Computed values

- amorphous SiO₂ with 4.1×10¹⁴ OH/cm², butanoic acid adsorbed, A = 1.45 nm² per cell: r2SCAN+rVV10 (remark: one patch of a glass that a learned potential made; the slab has a lower form) Δμ per cell on adsorption (positive for positive end outward) -0.16 e Å, adsorption-energy ZPE correction 0.07 eV, adsorption entropy from harmonic vibrational frequencies at 250 °C and 1 bar -199 J/(mol K)